{"formula": "MgSc", "sg": "P4/nmm, no. 129", "xc": "r2SCAN meta-GGA", "interband contribution to ε2 at 3 eV": 13, "interband contribution to ε2 at 5 eV": 4.7}
{"formula": "Ag3Mg4F12", "sg": "Im-3", "xc": "r2SCAN meta-GGA", "interband contribution to ε2 at 0.5 eV": 0.00, "interband contribution to ε2 at 0.75 eV": 0.04, "interband contribution to ε2 at 1 eV": 0.23, "interband contribution to ε2 at 1.25 eV": 0.24, "interband contribution to ε2 at 1.5 eV": 0.57, "interband contribution to ε2 at 2 eV": 0.00}
{"formula": "HfZr2Pd2", "sg": "P4/mbm", "xc": "r2SCAN meta-GGA", "interband contribution to ε2 at 0.5 eV": 82, "interband contribution to ε2 at 0.75 eV": 62, "interband contribution to ε2 at 1 eV": 57, "interband contribution to ε2 at 1.25 eV": 40, "interband contribution to ε2 at 1.5 eV": 31, "interband contribution to ε2 at 2 eV": 19}
{"formula": "ZnMgBa2Sb4", "sg": "I-4m2, no. 119", "xc": "r²SCAN+rVV10", "interband contribution to ε2 at 0.5 eV": 8.0, "interband contribution to ε2 at 0.75 eV": 8.2, "interband contribution to ε2 at 1 eV": 5.9, "interband contribution to ε2 at 1.25 eV": 3.5, "interband contribution to ε2 at 1.5 eV": 2.8, "interband contribution to ε2 at 2 eV": 3.8}
{"formula": "Ag2Ir2Y5", "sg": "Cmce, no. 64", "xc": "r2SCAN meta-GGA", "interband contribution to ε2 at 0.5 eV": 66, "interband contribution to ε2 at 0.75 eV": 45, "interband contribution to ε2 at 1 eV": 34, "interband contribution to ε2 at 1.25 eV": 26, "interband contribution to ε2 at 1.5 eV": 24, "interband contribution to ε2 at 2 eV": 17}
{"formula": "Ba2PdGe3", "sg": "Fmmm", "xc": "r2SCAN meta-GGA", "interband contribution to ε2 at 3 eV": 11, "interband contribution to ε2 at 5 eV": 6.9}
{"formula": "Mo2Ta5", "sg": "C2/m, no. 12", "xc": "r2SCAN meta-GGA", "interband contribution to ε2 at 3 eV": 20, "interband contribution to ε2 at 5 eV": 17}
{"formula": "MoMgB4", "sg": "Immm, no. 71", "xc": "r2SCAN meta-GGA", "interband contribution to ε2 at 3 eV": 8.3, "interband contribution to ε2 at 5 eV": 11}
{"formula": "TiHf2P2", "sg": "P4/mbm, no. 127", "xc": "r2SCAN meta-GGA", "interband contribution to ε2 at 0.5 eV": 84, "interband contribution to ε2 at 0.75 eV": 62, "interband contribution to ε2 at 1 eV": 46, "interband contribution to ε2 at 1.25 eV": 33, "interband contribution to ε2 at 1.5 eV": 22, "interband contribution to ε2 at 2 eV": 16}
{"formula": "AlYbCsSe3", "sg": "Cmcm, no. 63", "xc": "r²SCAN+rVV10", "interband contribution to ε2 at 3 eV": 0.69, "interband contribution to ε2 at 5 eV": 5.9}
{"formula": "Ga2AuNb", "sg": "P4/mmm, no. 123", "xc": "r2SCAN meta-GGA", "interband contribution to ε2 at 0.5 eV": 28, "interband contribution to ε2 at 0.75 eV": 17, "interband contribution to ε2 at 1 eV": 17, "interband contribution to ε2 at 1.25 eV": 14, "interband contribution to ε2 at 1.5 eV": 16, "interband contribution to ε2 at 2 eV": 17}
{"formula": "CuMgSi", "sg": "C2/m, no. 12", "xc": "r2SCAN meta-GGA", "interband contribution to ε2 at 0.5 eV": 20, "interband contribution to ε2 at 0.75 eV": 19, "interband contribution to ε2 at 1 eV": 22, "interband contribution to ε2 at 1.25 eV": 22, "interband contribution to ε2 at 1.5 eV": 23, "interband contribution to ε2 at 2 eV": 20}
{"formula": "AlTeS2", "sg": "R-3m, no. 166", "xc": "r2SCAN meta-GGA", "interband contribution to ε2 at 3 eV": 7.1, "interband contribution to ε2 at 5 eV": 3.6}
{"formula": "AlZn2Y2", "sg": "Cmmm, no. 65", "xc": "r2SCAN meta-GGA", "interband contribution to ε2 at 0.5 eV": 66, "interband contribution to ε2 at 0.75 eV": 39, "interband contribution to ε2 at 1 eV": 22, "interband contribution to ε2 at 1.25 eV": 16, "interband contribution to ε2 at 1.5 eV": 18, "interband contribution to ε2 at 2 eV": 12}
{"formula": "Al8ZrLa3", "sg": "R3m, no. 160", "xc": "r2SCAN meta-GGA", "interband contribution to ε2 at 0.5 eV": 72, "interband contribution to ε2 at 0.75 eV": 62, "interband contribution to ε2 at 1 eV": 46, "interband contribution to ε2 at 1.25 eV": 39, "interband contribution to ε2 at 1.5 eV": 37, "interband contribution to ε2 at 2 eV": 28}
{"formula": "Bi4CdBa2Li3", "sg": "P-4m2, no. 115", "xc": "r²SCAN+rVV10", "interband contribution to ε2 at 3 eV": 16, "interband contribution to ε2 at 5 eV": 5.7}